[DFT (PBEsol)] Cs₂AuInCl₆ (P4/mmm): formation energy from the elements = -1.31 eV atom⁻¹
[DFT-LDA] PtSSe (C2) (remark: doubtful: it includes the strain energy of another functional's geometry): formation energy from the elements = -0.47 eV atom⁻¹
[DFT-LDA] CdSn₃O₄ (P4mm) (remark: doubtful: it includes the strain energy of another functional's geometry): formation energy from the elements = -1.32 eV atom⁻¹
[PET-OMat-S (machine-learned potential)] InGaAlN3 (P3m1): formation energy from the elements = -0.55 eV atom⁻¹
[DFT (PBE)] TmTbFe₁₇ (R3m): formation energy from the elements = -0.01 eV atom⁻¹
[revTPSS] Pt4TiSi3 (Pm) (remark: doubtful: it includes the strain energy of another functional's geometry): formation energy from the elements = -0.67 eV atom⁻¹
[PBE+D2] SnSi5 (P3m1) (remark: doubtful: it includes the strain energy of another functional's geometry): formation energy from the elements = 0.10 eV atom⁻¹
[PET-MAD-S 1.6 (machine-learned potential)] YPt₂InP (P4/nmm): formation energy from the elements = -0.86 eV atom⁻¹
[DFT (PBE)] Co₂Ni₂Al₃ (R-3m) (remark: doubtful: it includes the strain energy of another functional's geometry): formation energy from the elements = -0.10 eV atom⁻¹
[DFT (PBEsol)] ZrSiO₄ (P2₁): formation energy from the elements = -2.99 eV atom⁻¹; vs experiment: ZrSiO4 (phase not stated): formation enthalpy -2033.4 kJ/mol (298 K)
[PBE+D4] In₂AlPSb₂ (P3m1): formation energy from the elements = -0.12 eV atom⁻¹
[SevenNet-l3i5 (machine-learned potential)] ordered PdGe₀.₂₅Si₀.₇₅ (R3): formation energy from the elements = -0.42 eV atom⁻¹
[DFT-LDA] MgSnSeTe (P-6m2): formation energy from the elements = -0.37 eV atom⁻¹
[DFT (PBE)] NaBiTe₂ (I4₁/amd) (remark: doubtful: it includes the strain energy of another functional's geometry): formation energy from the elements = -0.49 eV atom⁻¹
[DFT (PBE)] ScCoP (Pnma): formation energy from the elements = -1.15 eV atom⁻¹
[DFT (PBE)] Al₃P₂As (I-4m2): formation energy from the elements = -0.58 eV atom⁻¹